First-principles data

RPBE run on Ta₂NbHg(001) (No. 129) finished: E_ad of H using RPBE = 0.25 eV, *OH adsorption energy ΔE from RPBE = 0.62 eV, RPBE ΔΔE_ads (H − OH) = -0.37 eV
r2SCAN meta-GGA run on NaAc₂SbO₆ (No. 14) finished: computed electronic band gap = 4.4 eV
r2SCAN+U run on beta-ferric molybdate finished: energy gain of the FM state over the most stable alternative spin configuration = -7 meV per magnetic atom
HSE06 hybrid DFT run on copper tantalum telluride (Cu₃TaTe₄) (No. 215) finished: computed smallest direct band-gap energy E_g,dir = 2.25 eV, computed band-gap energy (incl. SOC) = 1.60 eV
r2SCAN meta-GGA run on MoBe₂ (No. 139) finished: density = 5.90 g cm⁻³, E_compound − E_competing phases = 375 meV/atom, cohesive energy per atom = 4.37 eV/atom, DOS(E_F) = 0.35 per eV per atom [experiment: MoBe2 (P63/mmc): density 6.058 g/cm³ (X-ray density)]
r2SCAN meta-GGA run on Ca6Ni16Ge7 (Fm-3m) (remark: the magnetic order is undecided) finished: largest atom-resolved magnetic moment = 0.29 μ_B, μ_0M = 0.06 T, modulus of the electron spin polarization P(E_F) = 13 %, energy gain of the FM state over the most stable alternative spin configuration = 3 meV per magnetic atom
r2SCAN meta-GGA run on Sr₂La₃In₂TaO₁₂ (No. 14) finished: formation energy = -3.1 eV/atom
r2SCAN meta-GGA run on FeSi (C2/m) finished: net spin moment = 0.7 μB/atom [experiment: FeSi (phase not stated): saturation moment per atom 0.1 μB (5 K, disordered alloy, per Fe atom, magnetisation measurements)]